{"compound": "ScPd₃ on GaN (0001)", "method": "DFT (r2SCAN)", "interface energy [J/m²]": 0.95}
{"compound": "Nb₃In on Ge (111)", "method": "DFT (r2SCAN)", "interface energy [J/m²]": 0.21}